DFT results

SevenNet-0 (machine-learned potential) run on ordered Ta0.5Nb0.5Mo2 [F-43m, no. 216] finished: ΔH_f = -0.11 eV atom⁻¹
PBEsol run on TaNbMo4P6 [Cm], -4.5% biaxial strain in the (100) plane, other dimensions held finished: computed E_gap = 0.00 eV
CHGNet 0.3.0 (machine-learned potential) run on ScTaPb2Ge2 [C2, no. 5], +3% biaxial strain parallel to (100) finished: cell volume per atom = 22.4 Å³ per atom
GW (G0W0@PBE) run on 4H-zinc(II) sulfide [P6_3mc, no. 186], +1.5% biaxial strain parallel to (0001) finished: computed E_gap = 3.20 eV; vs lab value: unstrained ZnS (4H, P63mc): band gap = 3.85 eV
LDA run on Pb4SSe3 [Pmm2] (remark: doubtful: it includes the strain energy of another functional's geometry) finished: ΔH_f = -0.53 eV atom⁻¹
LDA run on SnGeBi4Te8, ultrathin sheet, uniaxially strained in-plane by +2%, normal to a shortest lattice vector (remark: doubtful: the k-points may have missed a band edge, or a crossing of bands) finished: ionisation energy = 5.38 eV
LDA run on Hf4TiSnSi2O16 [P-4m2, no. 115] finished: direction-averaged hole mass m_h (harmonic mean) = 7.569 m_e
r2SCAN run on Sr2RuNbO6 [I4/m], -0.8% biaxial strain in the (001) plane finished: cell volume per atom = 12.5 Å³ per atom
PBEsol run on ScTaSbP [P-6m2, no. 187], +2.4% strain applied along the [0001] axis finished: cell volume per atom = 19.7 Å³ per atom
PBE run on AsGa2AlN4 [Pm] (remark: without LO-TO splitting) finished: highest Γ-point phonon frequency = 793 cm^-1
PBE+U run on Mg2CrPO6 [Cmcm, no. 63] finished: total magnetic moment per atom = 0.00 μ_B/atom
HSE06 run on Sr2TiSnO6 [P4/mmm], on the lattice of Ba2TiSnO6 finished: computed E_gap = 3.21 eV